| compound | case | functional | remark | result |
|---|---|---|---|---|
| (100) surface of antipolar orthorhombic (Pbca) ZrO2 | long axis a, with water at a chemical potential of -1.0 eV from a free molecule's energy at 0 K, lowest termination found | r2SCAN+rVV10 | this method missed its lab check | surface energy 1.11 J/m² |
| (201) surface of antipolar orthorhombic (Pbca) Hf0.5Zr0.5O2 | long axis a, with water at a chemical potential of -1.5 eV from a free molecule's energy at 0 K, lowest termination found | r2SCAN+rVV10 | not checked against measurements | surface energy 1.88 J/m²; water coverage 0 H2O per nm² |
| the (001) surface of tetragonal (P42/nmc) HfO2 | indexed on the primitive cell, with water at a chemical potential of -1.0 eV from a free molecule's energy at 0 K, lowest termination found | r2SCAN+rVV10 | this method missed its lab check | surface energy 1.46 J/m² |
| (110) surface of zinc blende (F-43m) AlN | with water at a chemical potential of -1.5 eV from a free molecule's energy at 0 K, lowest termination found | r2SCAN+rVV10 | this method missed its lab check | surface energy 0.61 J/m² |